Q: What does PBEsol ΔSCF on r2SCAN+rVV10 geometries give for a surface Ir atom (bonded to H and 9 Ir; level with the adsorbate-free surface's top heavy atom; one of 2 alike) beside reacted SiH3Cl (split into ClSi (on Ir) and 3 × H (on Ir)) on clean Ir(111) surface (areal coverage of 0.98 per square nanometer) (remark: its lab check passed, but had no case like this; other products may be lower)?
A: The Ir 4f7/2 BE (vs. E$_{F}$, one-point calibration to experiment) is 60.37 eV and the Ir 4f7/2 binding energy shift relative to the substrate peak is -0.44 eV.